First-principles data

PET-OMat-S (machine-learned potential) predicts that silicon carbide (SiC) in P-6m2 has a ΔE (vs. R3m phase) of 1316 meV atom⁻¹.